Compound, Case, Functional, Remark, Result
glassy Ga2O3, "reaction Ga-O + H2S → Ga-SH + H-O of one molecule with one Ga-O bond, at one 2.01 Å bond picked as typical, with the attacked Ga bonded to 6 O, and the leaving O to 3 Ga at angles of 107° and 131° to the bond, at the transition state", r²SCAN+rVV10, a learned potential made the glass; other bonds change too, net atomic charge on the attacked Ga (Bader) 1.93 e; AIM charge on the departing oxygen atom -1.26 e; Bader charge of the sulfur from the molecule -0.23 e; partial charge (Bader) on the transferred H 0.19 e
glassy InGaZnO4, "reaction Ga-O + NH3 → Ga-NH2 + H-O of one molecule with one Ga-O bond, at one 2 Å bond picked for a low transition state, with the attacked Ga bonded to 5 O, and the leaving O to 2 Ga and 2 In at angles of 93°, 100° and 121° to the bond, in the product", r²SCAN+rVV10, a learned potential made the glass; other bonds change too; the attacked bond doesn't fully break, net atomic charge on the attacked Ga (Bader) 1.95 e; AIM charge on the departing oxygen atom -1.30 e; Bader charge of the nitrogen from the molecule -1.39 e; partial charge (Bader) on the transferred H 0.62 e